Computed values

compound  symmetry  case  method  result  measured
SiGe7P16  R-3  -  PET-OMat-S (machine-learned potential)  lowest optical-branch frequency at the BZ center (negative for an imaginary mode) 90.30 cm^-1  -
Au3Ni4  C2/m  -  r²SCAN  N(E) within ~0.2 eV of EF 0.994 states/eV per atom; spin polarization around the Fermi energy -66.17 %; max. atomic spin moment ms 0.676 μB  -
Mn3N  P-6m2  -  GGA-PBEsol  formation energy per atom -0.41 eV per atom  Mn3N (phase not stated): formation enthalpy -31.2 kcal/mol, or -0.338 eV/atom (298 K)
hafnium germanate  C2/m  on the lattice of TiGeO4  r²SCAN  strong-absorption onset (α = 10 μm⁻¹) 5.436 eV; reflectivity at 589 nm 10.93 %; optical constant n at 589 nm 1.988; 589 nm extinction coefficient 0.000; optical constant n at 193 nm 2.469; 193 nm extinction coefficient 0.372  -
Ni3Sb  P63/mmc  -  r2SCAN+rVV10  N(E) within ~0.2 eV of EF 0.709 states/eV per atom  -
K3SeO4F  I4/mcm  -  GGA-PBEsol  atomic volume 16.7 Å³ per atom  -
NaAg2PS4  I-42m  -  GGA-PBEsol  atomic volume 21.7 Å³ per atom  -
PtCo3Ni  R3m  -1.5% uniaxial strain along [010]  PBEsol+DMFT  largest lasting magnetic moment of any d shell in the paramagnetic regime 1.028 μB; maximum instantaneous local moment of a d shell 1.709 μB; m*/m_band 2.461  -